First-principles data

Task: estimate the rev-vdW-DF2 result for manganese adatom on a free-standing trigonal-prismatic (2H) MoS$_{2}$ monolayer (remark: its spin or shape changed in this method; not checked against measurements).
Answer: E$_{f}$ (q = 0) vs. α-Mn 3.02 eV